Computed values

Q: What does DFT (r2SCAN) give for interstitial Au at the perfect screw dislocation in Si (Fd-3m, cubic) (Burgers vector 1/2⟨110⟩, line along ⟨110⟩, core structure: glide set, reconstructed with a double period, one defect per 15.4 Å of line) (remark: not checked against measurements)?
A: The charge transition level ε(+1/0) at the dislocation core, relative to the bulk VBM is 0.41 eV, the charge transition level ε(0/-1) at the dislocation core, relative to the bulk VBM is 0.53 eV, the Fermi level above the bulk VBM at which the defect in the bulk changes between charge states +1 and 0 is 0.68 eV and the Fermi level above the bulk VBM at which the defect in the bulk changes between charge states 0 and -1 is 0.70 eV.

Task: estimate the DFT (r2SCAN) result for Si substituting for As at the As-core 60° perfect dislocation in GaAs (F-43m, cubic) (Burgers vector 1/2⟨110⟩, line along ⟨110⟩, glide plane (111), core structure: glide set, with a 5/7 ring and a single period, one defect per 16.0 Å of line) (remark: not checked against measurements; includes the potential of a charged line, which depends on the cell).
Answer: charge transition level ε(+1/-1) at the dislocation core, relative to the bulk VBM 0.69 eV

Task: estimate the DFT (r2SCAN) result for Au_Ge at the perfect screw dislocation in Ge (Fd-3m, cubic) (Burgers vector 1/2⟨110⟩, line along ⟨110⟩, core structure: glide set, reconstructed with a double period, one defect per 16.1 Å of line) (remark: not checked against measurements).
Answer: charge transition level ε(0/-1) at the dislocation core, relative to the bulk VBM 0.10 eV, Fermi level above the bulk VBM at which the defect in the bulk changes between charge states +1 and 0 0.05 eV and Fermi level above the bulk VBM at which the defect in the bulk changes between charge states 0 and -1 0.14 eV

Task: estimate the HSE06 on r2SCAN geometries result for silicon on the aluminum sublattice at the As-core 90° Shockley partial dislocation in AlAs (F-43m, cubic) (Burgers vector 1/6⟨112⟩, line along ⟨110⟩, glide plane (111), core structure: glide set, with the double-period reconstruction, one defect per 16.1 Å of line) (remark: not checked against measurements; includes the potential of a charged line, which depends on the cell).
Answer: charge transition level ε(+1/-3) at the dislocation core, relative to the bulk VBM 1.07 eV

Q: What does DFT (r2SCAN) give for 90° Shockley partial dislocation with an N interstitial in C (Fd-3m, cubic) (Burgers vector 1/6⟨112⟩, line along ⟨110⟩, glide plane (111), core structure: glide set, with the double-period reconstruction, one defect per 10.1 Å of line) (remark: not checked against measurements)?
A: The charge transition level ε(+1/0) at the dislocation core, relative to the bulk VBM is 2.34 eV, the charge transition level ε(0/-1) at the dislocation core, relative to the bulk VBM is 2.62 eV, the Fermi level above the bulk VBM at which the defect in the bulk changes between charge states +1 and 0 is 0.21 eV and the Fermi level above the bulk VBM at which the defect in the bulk changes between charge states 0 and -1 is 3.47 eV.

Q: What does DFT (r2SCAN) give for Be on Si's site at the Si core of the Lomer edge dislocation in SiC (F-43m) (Burgers vector 1/2⟨110⟩, line along ⟨110⟩, glide plane (001), core structure: 5/7 ring, one defect per 12.3 Å of line) (remark: not checked against measurements; the crystal between the cell's cores is strongly sheared)?
A: The charge transition level ε(0/-1) at the dislocation core, relative to the bulk VBM is 0.84 eV, the charge transition level ε(-1/-2) at the dislocation core, relative to the bulk VBM is 1.48 eV, the Fermi level above the bulk VBM at which the defect in the bulk changes between charge states 0 and -1 is 0.18 eV and the Fermi level above the bulk VBM at which the defect in the bulk changes between charge states -1 and -2 is 0.92 eV.

Task: estimate the HSE06 on r2SCAN geometries result for interstitial Cu atom at the In-type core of a perfect 60-degree dislocation in InP (F-43m, cubic) (Burgers vector 1/2⟨110⟩, line along ⟨110⟩, glide plane (111), core structure: glide set, with a 5/7 ring and a single period, one defect per 16.7 Å of line) (remark: not checked against measurements; includes the potential of a charged line, which depends on the cell).
Answer: charge transition level ε(+1/-1) at the dislocation core, relative to the bulk VBM 0.99 eV